Computed values

compound	system	functional	remark	Gibbs energy change at 25 °C on going from the structure at the foot of the ωB97M-V barrier to the one at its top [kJ mol⁻¹]
cleavage of the Si–N bond of Si(OH)<sub>2</sub>-NH in cyclic Si(OH)<sub>2</sub>NH(SiH<sub>2</sub>NH), a cluster model for silicon nitride, by aqueous OH⁻	with 3 extra explicit water molecules and 1 M etchant, via an associative route	B3LYP-D4/C-PCM	this method missed its lab check; ωB97M-V's Si-N barriers are far below those from measured etch rates	52.9
the aqueous oxidation of the Ge-H bond of GeH(GeH3)2-H (a cluster model of germanium) by peracetic acid	3 further explicit waters, etchant at 1 mol/L, one-step oxidation	B3LYP-D4/C-PCM	this method missed its lab check; B3LYP-D4 and ωB97M-V disagree, so the saddle may be misplaced; ωB97M-V's barriers for Ge and SiGe are far above those from measured etch rates	86.6
the aqueous cleavage of the Si-N bond of Si(NH2)3-NHSi(OH)3 (a cluster model of silicon nitride) by acid hydrolysis with H3O⁺	3 further explicit waters, etchant at 1 mol/L, associative path	B3LYP-D4/C-PCM	this method missed its lab check; probably overstates the barrier, as another protonated group would leave first; ωB97M-V's Si-N barriers are far below those from measured etch rates	62.6
reaction of the SiO<sub>2</sub> model cluster Si(OSiH<sub>3</sub>)F<sub>2</sub>-OSiH<sub>3</sub> with two molecules of HF in water that breaks the Si–O bond	3 extra explicit H2O, [preassociated etchant] = 1 M, associative mechanism	B3LYP-D4/C-PCM	this method missed its lab check	66.6
HF-induced splitting of GeH<sub>2</sub>(SiH<sub>3</sub>)-SiH<sub>3</sub> (SiGe model cluster) at its Ge–Si bond with H<sub>3</sub>O⁺ as co-reactant under aqueous conditions	3 extra explicit H2O, [preassociated etchant] = 1 M, direct route, no adduct	B3LYP-D4/C-PCM	this method missed its lab check; ωB97M-V's barriers for Ge and SiGe are far above those from measured etch rates	250.4
aqueous cleavage of the Sn-O bond of Sn(OH)3-OZn(OH)(H2O)2 (a cluster model of an oxide of In, Ga, Zn or Sn, such as IGZO or ITO) by H2O2 (keeping its O-O bond)	1 M etchant, 3 more waters treated explicitly, bond from the metal to the incoming group forms first	B3LYP-D4/C-PCM	this method missed its lab check; another path, with a much lower barrier, may be taken instead; the metal has fewer neighbors than in many solids, so may react far more easily than its film; the metal may hold too few waters; ωB97M-V's barriers on metals are below measured ones; forms with a further bridge, which can be much lower, were left out	46.4
H<sub>3</sub>O⁺-mediated Si–N hydrolysis in the SiN_x cluster model Si(NHSiH<sub>3</sub>)<sub>3</sub>-NH<sub>2</sub> in aqueous acid	with 3 extra explicit water molecules and 1 M etchant, via an associative route	B3LYP-D4/C-PCM	this method missed its lab check; ωB97M-V's Si-N barriers are far below those from measured etch rates	45.1
the aqueous oxidation of the Ga-P bond of GaCl2(H2O)-PH2 (a cluster model of GaP) by H2O2	3 further explicit waters, etchant at 1 mol/L, multistep oxidation	B3LYP-D4/C-PCM	this method missed its lab check; B3LYP-D4 and ωB97M-V disagree, so the saddle may be misplaced; the metal has fewer neighbors than in many solids, so may react far more easily than its film; the metal may hold too few waters; ωB97M-V's barriers on metals are below measured ones	68.3
Si-Si bond oxidation in an aqueous medium with HO<sub>2</sub>⁻ as the oxidant (silicon represented by a Si(SiH<sub>3</sub>)<sub>2</sub>(OH)-SiH<sub>3</sub> cluster)	3 additional explicit water molecules, 1 M etchant, stepwise oxidation	B3LYP-D4/C-PCM	this method missed its lab check	48.3
cleavage of the Al–O bond by H<sub>2</sub>O<sub>2</sub> (O–O bond retained) in water for the AlF<sub>2</sub>(H<sub>2</sub>O)-OAl(OH)<sub>2</sub>(H<sub>2</sub>O) cluster model of Al<sub>2</sub>O<sub>3</sub>	1 M etchant, 3 more waters treated explicitly, bond from the metal to the incoming group forms first	B3LYP-D4/C-PCM	this method missed its lab check; the metal has fewer neighbors than in many solids, so may react far more easily than its film; the metal may hold too few waters; ωB97M-V's barriers on metals are below measured ones; forms with a further bridge, which can be much lower, were left out	43.8
silicon nitride wet-etch step in which aqueous F⁻ with NH<sub>4</sub>⁺ breaks the Si-N bond of the model cluster Si(OH)<sub>3</sub>-N(SiH<sub>3</sub>)<sub>2</sub>	3 extra explicit H2O, [preassociated etchant] = 1 M, associative mechanism	B3LYP-D4/C-PCM	this method missed its lab check; ωB97M-V's Si-N barriers are far below those from measured etch rates	72.6
Si–O bond cleavage in Si(OH)F<sub>2</sub>-OSiH<sub>3</sub> (a cluster model of SiO<sub>2</sub>) by HF<sub>2</sub>⁻ in aqueous solution	with 4 extra explicit water molecules and 1 M etchant, via an associative route	B3LYP-D4/C-PCM	this method missed its lab check	33.9
B–O bond cleavage in B(OH)<sub>2</sub>-OSi(OH)<sub>3</sub> (a borosilicate glass cluster model) by H<sub>2</sub>SO<sub>4</sub> in aqueous solution	3 extra explicit H2O, [preassociated etchant] = 1 M, associative mechanism	B3LYP-D4/C-PCM	this method missed its lab check	37.3
aqueous reaction of water with the SiGe model cluster GeHF<sub>2</sub>-SiH<sub>3</sub> that breaks the Ge–Si bond	in neat water with 3 additional explicit waters, associative route	B3LYP-D4/C-PCM	this method missed its lab check; ωB97M-V's barriers for Ge and SiGe are far above those from measured etch rates	184.6
aqueous-phase peracetic acid oxidation of the Ge-Si bond in a Ge(SiH<sub>3</sub>)F<sub>2</sub>-SiH<sub>3</sub> cluster representing SiGe	3 additional explicit water molecules, 1 M etchant, stepwise oxidation	B3LYP-D4/C-PCM	this method missed its lab check; ωB97M-V's barriers for Ge and SiGe are far above those from measured etch rates	44.3
the aqueous cleavage of the Si-Si bond of SiH2(OH)-SiH2PH2 (a cluster model of phosphorus-doped silicon) by F⁻	3 further explicit waters, etchant at 1 mol/L, associative path	B3LYP-D4/C-PCM	this method missed its lab check	73.4
aqueous cleavage of the Si-H bond of SiH-H on an edge of a ten-atom cage cut from silicon and capped with H, as on a (100) face (a cluster model of silicon) by OH⁻	with 3 extra explicit water molecules and 1 M etchant, via an associative route	B3LYP-D4/C-PCM	this method missed its lab check	94.3
the aqueous oxidation of the Si-H bond of Si(GeH3)(SiH3)2-H (a cluster model of SiGe) by peracetic acid	3 further explicit waters, etchant at 1 mol/L, one-step oxidation	B3LYP-D4/C-PCM	this method missed its lab check; B3LYP-D4 and ωB97M-V disagree, so the saddle may be misplaced	103.0
reaction in which two HF molecules split the Si–O bond of Si(CH<sub>3</sub>)<sub>3</sub>–OSiH<sub>3</sub> (a cluster model of a low-dielectric-constant organosilicate) in water	3 extra explicit H2O, [preassociated etchant] = 1 M, direct route, no adduct	B3LYP-D4/C-PCM	this method missed its lab check	101.8
HF-induced splitting of Hf(OH)<sub>3</sub>-OHf(OH)<sub>3</sub> (HfO<sub>2</sub> model cluster) at its Hf–O bond with H<sub>3</sub>O⁺ as co-reactant under aqueous conditions	1 M pre-complexed etchant, +3 explicit H2O, new metal-ligand bond forms first	B3LYP-D4/C-PCM	this method missed its lab check; the metal has fewer neighbors than in many solids, so may react far more easily than its film; the metal may hold too few waters; ωB97M-V's barriers on metals are below measured ones; forms with a further bridge, which can be much lower, were left out	58.5
the aqueous oxidation of the Si-Ge bond of Si(GeH3)(OH)2-GeH3 (a cluster model of SiGe) by H2O2 with HF	3 further explicit waters, etchant at 1 mol/L, its parts already together, multistep oxidation	B3LYP-D4/C-PCM	this method missed its lab check; ωB97M-V's barriers for Ge and SiGe are far above those from measured etch rates	69.1
aqueous cleavage of the Si-O bond of Si(C3H7)(OH)2-OSiH3 (a cluster model of a low-k film or a silane's monolayer) by HF	with 3 extra explicit water molecules and 1 M etchant, via an associative route	B3LYP-D4/C-PCM	this method missed its lab check	73.3
Sn–N bond breaking by acid (H<sub>3</sub>O⁺) hydrolysis at an oxidized tin nitride surface in water (cluster model: Sn(OH)<sub>3</sub>-NHSn(OH)<sub>3</sub>)	microsolvated by 3 additional H2O, c(etchant) = 1 mol/L, bond hydrolysis	B3LYP-D4/C-PCM	this method missed its lab check; rough, as its top isn't a saddle; the metal has fewer neighbors than in many solids, so may react far more easily than its film; the metal may hold too few waters; ωB97M-V's barriers on metals are below measured ones; forms with a further bridge, which can be much lower, were left out	54.8
Nb–O bond cleavage in NbO(OH)2-ONbO(OH)2 (a cluster model of Nb2O5) by HF together with H3O⁺ in aqueous solution	reactants plus 3 explicit H2O, preformed etchant complex conc. 1 M, incoming group attaches to the metal first	B3LYP-D4/C-PCM	this method missed its lab check; the metal has fewer neighbors than in many solids, so may react far more easily than its film; the metal may hold too few waters; ωB97M-V's barriers on metals are below measured ones; forms with a further bridge, which can be much lower, were left out	24.2
hydrolytic Si–O bond cleavage in the zirconium silicate cluster Si(OH)<sub>3</sub>-OZr(OH)<sub>3</sub> with aqueous H<sub>3</sub>O⁺ as the acid	with 3 extra explicit water molecules and 1 M etchant, via an associative route	B3LYP-D4/C-PCM	this method missed its lab check; the metal has fewer neighbors than in many solids, so may react far more easily than its film; the metal may hold too few waters; forms with a further bridge, which can be much lower, were left out	91.8
Si–O bond cleavage in Si(OSiH<sub>3</sub>)<sub>2</sub>F-OSiH<sub>3</sub> (a cluster model of SiO<sub>2</sub>) by NH<sub>2</sub>O⁻ in aqueous solution	with 3 extra explicit water molecules and 1 M etchant, via an associative route	B3LYP-D4/C-PCM	this method missed its lab check	63.9
the aqueous cleavage of the Ge-O bond of Ge(OH)3-OH by HF with H3O⁺	3 further explicit waters, etchant at 1 mol/L, its parts already together, associative path	B3LYP-D4/C-PCM	this method missed its lab check	32.9
Si-H scission by NH<sub>2</sub>O⁻ (aq., Si(OSiH<sub>3</sub>)<sub>3</sub>-H cluster for native Si oxide)	with 3 extra explicit water molecules and 1 M etchant, via an associative route	B3LYP-D4/C-PCM	this method missed its lab check	66.8
aqueous cleavage of the Si-Cl bond of Si(OSiH3)3-Cl (a cluster model of SiO2 with leftover Cl) by water (helped by HF)	with 3 extra explicit water molecules and 1 M etchant, via an associative route	B3LYP-D4/C-PCM	this method missed its lab check	63.1
HF-induced splitting of InF<sub>2</sub>(H<sub>2</sub>O)-OIn(OH)<sub>2</sub>(H<sub>2</sub>O) (In<sub>2</sub>O<sub>3</sub> model cluster) at its In–O bond with H<sub>3</sub>O⁺ as co-reactant under aqueous conditions	1 M pre-complexed etchant, +3 explicit H2O, new metal-ligand bond forms first	B3LYP-D4/C-PCM	this method missed its lab check; rough, as its top isn't a saddle; the metal has fewer neighbors than in many solids, so may react far more easily than its film; the metal may hold too few waters; ωB97M-V's barriers on metals are below measured ones; forms with a further bridge, which can be much lower, were left out	44.7
Si–O bond-breaking reaction in the etching of SiO<sub>2</sub> by aqueous HF<sub>2</sub>⁻ with NH<sub>4</sub>⁺, modeled by the SiF<sub>3</sub>-OSi(OH)<sub>3</sub> cluster	3 extra explicit H2O, [preassociated etchant] = 1 M, associative mechanism	B3LYP-D4/C-PCM	this method missed its lab check	29.3
rupture of the Ti–O linkage of Ti(OH)<sub>3</sub>–OSi(OH)<sub>3</sub> (a molecular model of titanium silicate) on reaction with HF in water	1 M etchant, 3 more waters treated explicitly, bond from the metal to the incoming group forms first	B3LYP-D4/C-PCM	this method missed its lab check; the metal has fewer neighbors than in many solids, so may react far more easily than its film; the metal may hold too few waters; ωB97M-V's barriers on metals are below measured ones; forms with a further bridge, which can be much lower, were left out	36.0